When YTaGa in P4/nmm is calculated with HSE, the calculated band gap is 0.00 eV.
When SnNb4Ge5 in #160 is calculated with MS-B86bl, the calculated band gap is 0.00 eV.
We ran GGA-PBEsol on Hf2TlN in P63/mmc and found that its calculated band gap is 0.00 eV.
When AgCuZnSiSe4 in I-4 is calculated with HSE, the calculated band gap is 1.89 eV.
We ran PBEsol+DMFT on Rh2Cu3 in #166 and found that its calculated band gap is 0.00 eV.
When Be2Cd3Se5 in #160 is calculated with HSE, the calculated band gap is 1.85 eV.
We ran evGW0@r²SCAN on V4I5Br3 in Cm (remark: not the ground state) and found that its calculated band gap is 3.70 eV.
When Sn5MgS4Te2 in #156 (on the lattice of Cd5MgS4Te2) is calculated with HSE, the calculated band gap is 0.00 eV.
We ran HSE on Hg2Zn3Se4Te in #160 (at 8 GPa) and found that its calculated band gap is 0.81 eV.
We ran HSE on TiRh in Cmcm and found that its calculated band gap is 0.00 eV. When TiRh (phase not stated) is measured, the band gap is 0 eV (a metal, no gap).
When Ga4AlP2As3 in R3m (+1.5% biaxial strain in the (0001) plane) is calculated with r²SCAN, the calculated band gap is 1.33 eV.
We ran HSE03 on chalcopyrite ZnSnP2 in #122 and found that its calculated band gap is 1.52 eV. Experiment gives ZnSnP2 (I-42d) a band gap of 1.66 eV (chalcopyrite, at Γ).